At the DFT-r2SCAN level, an O atom (bonded to 2 In and 1 Ga; 3.81 Å from the defect) at an O vacancy holding two H (charge 0; as two H on metals; the missing O was bonded to 2 In, 1 Ga and 1 Zn; nearest metals Ga at 1.7 Å, Zn at 2.0 Å, In at 2.2 Å, In at 2.6 Å and Zn at 3.3 Å) in non-crystalline InGaZnO4 formed by cooling at 3 kelvin per picosecond (remark: not checked against measurements; a learned potential made the glass; with the core hole its sign may differ) shows an initial-state oxygen 1s core-electron binding energy minus its mean value in the film without defects of -0.02 eV and an initial-state oxygen 1s core-electron binding energy minus that of the same atom without the defect of 0.14 eV.